Calculated properties

Experiment gives CuBr (F-43m) an electron mass of 0.2 m_e (zincblende). According to GLLB-SC, gamma-CuBr [F-43m] has an average electron effective mass of 0.21 m0.

Measurements on unstrained CdTe (F-43m) find an electron mass of 0.11 m_e (298 K). At the DFT-PBE level, sphalerite-type CdTe (biaxially strained by -2.4% in the (001) plane) shows an average electron effective mass of 0.05 m0.

According to revPBE, In2AlN3 [P-3m1] has an average electron effective mass of 0.19 m0.

According to DFT-PBEsol, zinc-blende SiGe (biaxially strained by -1% in the (001) plane) has an average electron effective mass of 0.26 m0.

According to DFT-r2SCAN, BNO4 [I-4] (remark: doubtful) has an average electron effective mass of 2.12 m0.

As measured, CdS (P63mc) at ambient pressure has an electron mass of 0.21 m_e (average weighted mass). According to DFT-r2SCAN, wurtzite CdS [P63mc] (at 3 GPa) has an average electron effective mass of 0.15 m0.

In experiments on Si (phase not stated) at ambient pressure, the electron mass is 0.19 m_e (lowest value of the anisotropic mass). At the rSCAN level, hexagonal diamond Si (under 2 GPa pressure) shows an average electron effective mass of 0.27 m0.

As measured, GaP (F-43m) has an electron mass of 0.25 m_e (n-type, cyclotron mass, B along [100], pulsed-field cyclotron resonance). According to DFT-PBE, cubic GaP (biaxially strained by +1% in the (001) plane) has an average electron effective mass of 0.32 m0.

At the DFT-PBEsol level, B2NP [P-4m2] (remark: doubtful) shows an average electron effective mass of 0.31 m0.

According to DFT (LDA), ZrCO4 [I41/amd] (remark: doubtful) has an average electron effective mass of 1.69 m0.

According to DFT-r2SCAN, InAlP2 [P-4m2] (lattice fixed to that of GaAlP2) has an average electron effective mass of 0.32 m0.

At the DFT-PBEsol level, K4Mg4Sb3P [I4mm] shows an average electron effective mass of 0.17 m0.

At the vdW-DF-cx level, fluorite-type SrF2 (biaxially strained by +0.75% in the (110) plane) shows an average electron effective mass of 0.50 m0.

According to DFT-PBE, TiSnC2 [P-4m2] has an average electron effective mass of 0.37 m0.

When unstrained AlAs (zincblende, F-43m) is measured, the electron mass is 0.35 m_e (300 K). At the PBE+D3 level, zinc-blende AlAs [F-43m] (-1% uniaxial deformation along [001]) (remark: doubtful: the result may have an error that comes from the set-up or the analysis) shows an average electron effective mass of 0.34 m0.

At the rSCAN level, half-Heusler TiPtGe [F-43m] shows an average electron effective mass of 0.57 m0.

At the PW91 level, perovskite CsCdF3 shows an average electron effective mass of 0.41 m0.

According to DFT-PBEsol, TlYTe2 [R-3m] (remark: doubtful: the gap is so narrow that the bands may be inverted) has an average electron effective mass of 0.55 m0.

At the DFT-PBE level, NaPCO [R3m] (remark: doubtful: it relaxed to a cell whose proportions differ from the given one's by over 8%) shows an average electron effective mass of 1.68 m0.

At the GLLB-SC level, rock-salt SrTe [Fm-3m] (biaxially strained by -1.2% in the (110) plane) (remark: doubtful) shows an average electron effective mass of 0.36 m0.

According to DFT (LDA), YGaN2 [P-4m2] (biaxially strained by -1% in the (001) plane) has an average electron effective mass of 0.23 m0.

At the DFT-PBEsol level, fluorite-type SrCl2 shows an average electron effective mass of 0.37 m0.

In the lab, unstrained SiC (3C, F-43m) shows an electron mass of 0.32 m_e (conductivity). At the DFT-PBE level, zinc-blende SiC (biaxially strained by +1% in the (001) plane) (remark: doubtful: the result may have an error that comes from the set-up or the analysis) shows an average electron effective mass of 0.30 m0.

According to RPBE, B2AsSb [R3m] (-0.75% uniaxial deformation along [0001]) has an average electron effective mass of 0.31 m0.

According to DFT-r2SCAN, Cs2AgSbCl6 double perovskite [Fm-3m] (+3.6% biaxial strain in (111), no Poisson relaxation) has an average electron effective mass of 0.36 m0.

At the DFT-r2SCAN level, KN3 [R-3m] shows an average electron effective mass of 1.05 m0.

At the DFT-PBEsol level, HgZnS2 [P3m1] shows an average electron effective mass of 0.06 m0.

When unstrained PbSe (Fm-3m) is measured, the electron mass is 0.3 m_e (average weighted mass). According to DFT-r2SCAN, rock-salt PbSe [Fm-3m] (biaxially strained by +2.25% in the (001) plane) has an average electron effective mass of 0.16 m0.

According to DFT (LDA), Ga2ScN3 [I-4m2] (lattice fixed to that of Ga2AlN3) (remark: doubtful) has an average electron effective mass of 0.41 m0.

According to DFT-r2SCAN, rock-salt BaS (+1% biaxial strain in (001), no Poisson relaxation) (remark: doubtful) has an average electron effective mass of 0.45 m0.

According to DFT-r2SCAN, antifluorite Na2Se [Fm-3m] has an average electron effective mass of 0.26 m0.

At the DFT-PBEsol level, antifluorite Na2O (under 5 GPa pressure) shows an average electron effective mass of 0.33 m0.